DFT results

BiCuOSe [P4/nmm], electrons by r²SCAN with spin–orbit coupling (remark: The undoped crystal's own electrons and holes change the coefficient by 10 μV/K or more up to 10¹⁸ per cm³ at 300 K, up to 10¹⁹ at 600 K and up to 10²⁰ at 900 K, and the second set's often at heavier doping and lower temperature too. Those values hang on the gap, and on giving electrons and holes the same relaxation time. r2SCAN usually makes a gap too narrow. HSE06 gives these bands a gap of 0.72 eV) -> Seebeck coefficient at 900 K (doping 1e+18 per cm³) -117 μV/K, Seebeck coefficient at 900 K (doping 1e+19 per cm³) -133 μV/K, Seebeck coefficient at 900 K (doping 1e+20 per cm³) -166 μV/K
orthorhombic Sn3O4 [Pbam], conduction electrons by r²SCAN with spin–orbit coupling -> Seebeck coefficient at 900 K (doping 1e+18 per cm³) -721 μV/K, Seebeck coefficient at 900 K (doping 1e+19 per cm³) -527 μV/K, Seebeck coefficient at 900 K (doping 1e+20 per cm³) -329 μV/K, Seebeck coefficient at 900 K (doping 1e+21 per cm³) -137 μV/K
triclinic C10H16Ag2I4N4 [P-1], p-type carriers by HSE06 with spin–orbit coupling -> Seebeck coefficient at 900 K (doping 1e+18 per cm³) 702 μV/K, Seebeck coefficient at 900 K (doping 1e+19 per cm³) 504 μV/K, Seebeck coefficient at 900 K (doping 1e+20 per cm³) 305 μV/K, Seebeck coefficient at 900 K (doping 1e+21 per cm³) 105 μV/K
Cu4HfTe4 [I-42m], holes by HSE06 with spin–orbit coupling -> Seebeck coefficient at 900 K (doping 1e+18 per cm³) 731 μV/K, Seebeck coefficient at 900 K (doping 1e+19 per cm³) 533 μV/K, Seebeck coefficient at 900 K (doping 1e+20 per cm³) 340 μV/K, Seebeck coefficient at 900 K (doping 1e+21 per cm³) 164 μV/K
rhombohedral Ba3YIrO6 [R-3c], p-type carriers by r²SCAN with spin–orbit coupling (remark: The holes are so heavy that they may hop rather than move in bands, which the calculation assumes) -> Seebeck coefficient at 900 K (doping 1e+18 per cm³) 796 μV/K, Seebeck coefficient at 900 K (doping 1e+19 per cm³) 598 μV/K, Seebeck coefficient at 900 K (doping 1e+20 per cm³) 399 μV/K, Seebeck coefficient at 900 K (doping 1e+21 per cm³) 195 μV/K
BaTi(AsO4)2 [C2/m], holes by r²SCAN with spin–orbit coupling -> Seebeck coefficient at 900 K (doping 1e+18 per cm³) 808 μV/K, Seebeck coefficient at 900 K (doping 1e+19 per cm³) 610 μV/K, Seebeck coefficient at 900 K (doping 1e+20 per cm³) 412 μV/K, Seebeck coefficient at 900 K (doping 1e+21 per cm³) 215 μV/K
rhombohedral CsLuS2 [R-3m], p-type carriers by r²SCAN with spin–orbit coupling -> Seebeck coefficient at 900 K (doping 1e+18 per cm³) 728 μV/K, Seebeck coefficient at 900 K (doping 1e+19 per cm³) 530 μV/K, Seebeck coefficient at 900 K (doping 1e+20 per cm³) 336 μV/K, Seebeck coefficient at 900 K (doping 1e+21 per cm³) 169 μV/K
monoclinic SbPO4 [P21/m], conduction electrons by HSE06 with spin–orbit coupling -> Seebeck coefficient at 900 K (doping 1e+18 per cm³) -808 μV/K, Seebeck coefficient at 900 K (doping 1e+19 per cm³) -610 μV/K, Seebeck coefficient at 900 K (doping 1e+20 per cm³) -412 μV/K, Seebeck coefficient at 900 K (doping 1e+21 per cm³) -216 μV/K
MgSn(SO4)2 [C2/m], holes by HSE06 with spin–orbit coupling -> Seebeck coefficient at 900 K (doping 1e+18 per cm³) 774 μV/K, Seebeck coefficient at 900 K (doping 1e+19 per cm³) 575 μV/K, Seebeck coefficient at 900 K (doping 1e+20 per cm³) 377 μV/K, Seebeck coefficient at 900 K (doping 1e+21 per cm³) 181 μV/K
monoclinic C4H5AgN2 [P21/c], conduction electrons by r²SCAN with spin–orbit coupling -> Seebeck coefficient at 900 K (doping 1e+18 per cm³) -778 μV/K, Seebeck coefficient at 900 K (doping 1e+19 per cm³) -580 μV/K, Seebeck coefficient at 900 K (doping 1e+20 per cm³) -381 μV/K, Seebeck coefficient at 900 K (doping 1e+21 per cm³) -179 μV/K
tetragonal BaSi2P2 [P42mc], conduction electrons by HSE06 with spin–orbit coupling -> Seebeck coefficient at 900 K (doping 1e+18 per cm³) -695 μV/K, Seebeck coefficient at 900 K (doping 1e+19 per cm³) -498 μV/K, Seebeck coefficient at 900 K (doping 1e+20 per cm³) -301 μV/K, Seebeck coefficient at 900 K (doping 1e+21 per cm³) -114 μV/K
monoclinic As2TeSe2 [C2/m], p-type carriers by r²SCAN with spin–orbit coupling (remark: The undoped crystal's own electrons and holes change the coefficient by 10 μV/K or more up to 10¹⁸ per cm³ at 600 K and up to 10¹⁹ at 900 K, and the second set's often at heavier doping and lower temperature too. Those values, of which some even have their sign reversed, hang on the gap, and on giving electrons and holes the same relaxation time. r2SCAN usually makes a gap too narrow. HSE06 gives these bands a gap of 0.91 eV) -> Seebeck coefficient at 900 K (doping 1e+18 per cm³) -193 μV/K, Seebeck coefficient at 900 K (doping 1e+19 per cm³) 369 μV/K, Seebeck coefficient at 900 K (doping 1e+20 per cm³) 329 μV/K, Seebeck coefficient at 900 K (doping 1e+21 per cm³) 156 μV/K